DFT-r2SCAN gives CuInF6 (R-3) (at 600 K) a κ_L of 3.5 W/mK, an isotopically pure κ_ph of 3.5 W/mK, a phonon thermal conductivity κ_ph in grains of size 100 nm of 2.8 W/mK, a lattice contribution to the thermal diffusivity of 1.1 mm²/s, a constant-volume volumetric heat capacity ρc_v of 3.16 MJ/(m³ K) and a heat-capacity-weighted relative anharmonic linewidth (% of phonon frequency) of 5.7. DFT-r2SCAN predicts that sodium indium sulfide (NaInS2) (R-3m, No. 166) (at a temperature of 300 K) has a κ_L of 2.9 W/mK, an isotopically pure κ_ph of 2.9 W/mK, a phonon thermal conductivity κ_ph in grains of size 100 nm of 2.2 W/mK, a lattice contribution to the thermal diffusivity of 1.6 mm²/s, a constant-volume volumetric heat capacity ρc_v of 1.84 MJ/(m³ K) and a heat-capacity-weighted relative anharmonic linewidth (% of phonon frequency) of 3.7. DFT-r2SCAN gives scandium gallium oxide (ScGaO3) (R-3, No. 148) (at a temperature of 300 K) an a-axis phonon thermal conductivity κ_ph of 11 W/mK, a lattice thermal conductivity along the b axis of 11 W/mK and a κ_ph ∥ c of 11 W/mK. r²SCAN+rVV10 predicts that monoclinic As2Se3 (P21/c) (at 600 K) has a κ_L of 0.95 W/mK, an isotopically pure κ_ph of 0.96 W/mK, a phonon thermal conductivity κ_ph in grains of size 100 nm of 0.84 W/mK, a lattice contribution to the thermal diffusivity of 0.61 mm²/s, a constant-volume volumetric heat capacity ρc_v of 1.56 MJ/(m³ K) and a heat-capacity-weighted relative anharmonic linewidth (% of phonon frequency) of 3.1. DFT-r2SCAN predicts that beta-tantalum oxide nitride (P2_1/c, No. 14) (at a temperature of 300 K) has a κ_L of 24 W/mK, an isotopically pure κ_ph of 24 W/mK, a phonon thermal conductivity κ_ph in grains of size 100 nm of 14 W/mK, a lattice contribution to the thermal diffusivity of 8.9 mm²/s, a constant-volume volumetric heat capacity ρc_v of 2.75 MJ/(m³ K) and a heat-capacity-weighted relative anharmonic linewidth (% of phonon frequency) of 0.87. DFT-r2SCAN predicts that strontium phosphide (SrP3) (C2/m, No. 12) (at a temperature of 300 K) has an a-axis phonon thermal conductivity κ_ph of 2.5 W/mK, a lattice thermal conductivity along the b axis of 2.8 W/mK and a κ_ph ∥ c of 2.9 W/mK. r²SCAN+rVV10 predicts that beta-indium(II) selenide (P6_3/mmc, No. 194) (at a temperature of 600 K) has an a-axis phonon thermal conductivity κ_ph of 5.0 W/mK, a lattice thermal conductivity along the b axis of 5.0 W/mK and a κ_ph ∥ c of 0.79 W/mK. r²SCAN+rVV10 predicts that cesium dysprosium sulfide (CsDyS2) (P6_3/mmc, No. 194) (at a temperature of 300 K) has an a-axis phonon thermal conductivity κ_ph of 4.8 W/mK, a lattice thermal conductivity along the b axis of 4.8 W/mK and a κ_ph ∥ c of 2.6 W/mK. DFT-r2SCAN predicts that CaRuO4 (P-1) (at 300 K) has an a-axis phonon thermal conductivity κ_ph of 3.3 W/mK, a lattice thermal conductivity along the b axis of 2.9 W/mK and a κ_ph ∥ c of 3.5 W/mK. DFT-r2SCAN predicts that CaZn2(PO4)2 (P-1) (at 600 K) has an a-axis phonon thermal conductivity κ_ph of 1.5 W/mK, a lattice thermal conductivity along the b axis of 1.2 W/mK and a κ_ph ∥ c of 1.3 W/mK. DFT-r2SCAN predicts that strontium zinc oxide (SrZn2O3) (Immm, No. 71) (at a temperature of 300 K) has a κ_L of 4.6 W/mK, an isotopically pure κ_ph of 4.6 W/mK, a phonon thermal conductivity κ_ph in grains of size 100 nm of 3.5 W/mK, a lattice contribution to the thermal diffusivity of 1.6 mm²/s, a constant-volume volumetric heat capacity ρc_v of 2.87 MJ/(m³ K) and a heat-capacity-weighted relative anharmonic linewidth (% of phonon frequency) of 5.0. DFT-r2SCAN gives calcium chromium nitride (Ca3Cr3N5) (P-1, No. 2) (at a temperature of 600 K) an a-axis phonon thermal conductivity κ_ph of 1.9 W/mK, a lattice thermal conductivity along the b axis of 1.8 W/mK and a κ_ph ∥ c of 1.9 W/mK. DFT-r2SCAN predicts that Sr2NBr (strontium nitride bromide) (R-3m, No. 166) (at a temperature of 300 K) has a κ_L of 3.6 W/mK, an isotopically pure κ_ph of 3.7 W/mK, a phonon thermal conductivity κ_ph in grains of size 100 nm of 2.9 W/mK, a lattice contribution to the thermal diffusivity of 2.3 mm²/s, a constant-volume volumetric heat capacity ρc_v of 1.58 MJ/(m³ K) and a heat-capacity-weighted relative anharmonic linewidth (% of phonon frequency) of 3.2. DFT-r2SCAN gives delafossite copper(I) gallium oxide (R-3m, No. 166) (at a temperature of 300 K) a κ_L of 30 W/mK, an isotopically pure κ_ph of 30 W/mK, a phonon thermal conductivity κ_ph in grains of size 100 nm of 14 W/mK, a lattice contribution to the thermal diffusivity of 10 mm²/s, a constant-volume volumetric heat capacity ρc_v of 2.93 MJ/(m³ K) and a heat-capacity-weighted relative anharmonic linewidth (% of phonon frequency) of 1.7. DFT-r2SCAN predicts that chalcopyrite-type zinc germanium diphosphide (at a temperature of 600 K) has a κ_L of 18 W/mK, an isotopically pure κ_ph of 19 W/mK, a phonon thermal conductivity κ_ph in grains of size 100 nm of 7.3 W/mK, a lattice contribution to the thermal diffusivity of 9.2 mm²/s, a constant-volume volumetric heat capacity ρc_v of 2.01 MJ/(m³ K) and a heat-capacity-weighted relative anharmonic linewidth (% of phonon frequency) of 1.6. r²SCAN+U gives sodium cobalt oxide (Na3CoO3) (P-1, No. 2) (at a temperature of 300 K) an a-axis phonon thermal conductivity κ_ph of 2.8 W/mK, a lattice thermal conductivity along the b axis of 3.2 W/mK and a κ_ph ∥ c of 3.0 W/mK. DFT-r2SCAN predicts that huntite-type ytterbium aluminium borate (at a temperature of 300 K) has a κ_L of 5.8 W/mK, an isotopically pure κ_ph of 5.9 W/mK, a phonon thermal conductivity κ_ph in grains of size 100 nm of 5.1 W/mK, a lattice contribution to the thermal diffusivity of 2.1 mm²/s, a constant-volume volumetric heat capacity ρc_v of 2.72 MJ/(m³ K) and a heat-capacity-weighted relative anharmonic linewidth (% of phonon frequency) of 1.5. r²SCAN+rVV10 predicts that Cd2TeS (R3m, No. 160) (at a temperature of 300 K) has an a-axis phonon thermal conductivity κ_ph of 3.7 W/mK, a lattice thermal conductivity along the b axis of 3.7 W/mK and a κ_ph ∥ c of 3.2 W/mK. r²SCAN+rVV10 gives thallium lutetium telluride (TlLuTe2) (R-3m, No. 166) (at a temperature of 300 K) an a-axis phonon thermal conductivity κ_ph of 1.4 W/mK, a lattice thermal conductivity along the b axis of 1.4 W/mK and a κ_ph ∥ c of 1.2 W/mK. r²SCAN+rVV10 predicts that CuAlSnSe4 (I-4) (at 300 K) has a κ_L of 5.1 W/mK, an isotopically pure κ_ph of 5.2 W/mK, a phonon thermal conductivity κ_ph in grains of size 100 nm of 2.5 W/mK, a lattice contribution to the thermal diffusivity of 3.2 mm²/s, a constant-volume volumetric heat capacity ρc_v of 1.58 MJ/(m³ K) and a heat-capacity-weighted relative anharmonic linewidth (% of phonon frequency) of 1.3. DFT-r2SCAN gives GePN3 (P2_1, No. 4) (at a temperature of 600 K) a κ_L of 24 W/mK, an isotopically pure κ_ph of 24 W/mK, a phonon thermal conductivity κ_ph in grains of size 100 nm of 11 W/mK, a lattice contribution to the thermal diffusivity of 8.2 mm²/s, a constant-volume volumetric heat capacity ρc_v of 2.90 MJ/(m³ K) and a heat-capacity-weighted relative anharmonic linewidth (% of phonon frequency) of 1.3. DFT-r2SCAN predicts that BaZn3(BO3)2F2 (P-3, No. 147) (at a temperature of 600 K) has a κ_L of 1.3 W/mK, an isotopically pure κ_ph of 1.4 W/mK, a phonon thermal conductivity κ_ph in grains of size 100 nm of 1.2 W/mK, a lattice contribution to the thermal diffusivity of 0.42 mm²/s, a constant-volume volumetric heat capacity ρc_v of 3.22 MJ/(m³ K) and a heat-capacity-weighted relative anharmonic linewidth (% of phonon frequency) of 7.6. DFT-r2SCAN predicts that Zn8Se7S (F-43m) (at 300 K) has a κ_L of 15 W/mK, an isotopically pure κ_ph of 15 W/mK, a phonon thermal conductivity κ_ph in grains of size 100 nm of 6.4 W/mK, a lattice contribution to the thermal diffusivity of 8.3 mm²/s, a constant-volume volumetric heat capacity ρc_v of 1.75 MJ/(m³ K) and a heat-capacity-weighted relative anharmonic linewidth (% of phonon frequency) of 1.2. r²SCAN+rVV10 predicts that MgIn2Se4 (magnesium indium selenide) (R-3m, No. 166) (at a temperature of 300 K) has a κ_L of 6.5 W/mK, an isotopically pure κ_ph of 6.6 W/mK, a phonon thermal conductivity κ_ph in grains of size 100 nm of 4.0 W/mK, a lattice contribution to the thermal diffusivity of 4.4 mm²/s, a constant-volume volumetric heat capacity ρc_v of 1.45 MJ/(m³ K) and a heat-capacity-weighted relative anharmonic linewidth (% of phonon frequency) of 1.7.